Simulation summary

With MACE-MPA-0 (machine-learned potential), we obtain for ZrRh2 (space group Pnma, orthorhombic) a formation energy of -0.76 eV/atom.
With r²SCAN, we obtain for a neutral Sb vacancy (next to 8 Cs and 3 Rb) in Cs4RbKSb2 (space group P-6m2) (32-atom cell, from the pure elements) a formation energy of 2.92 eV.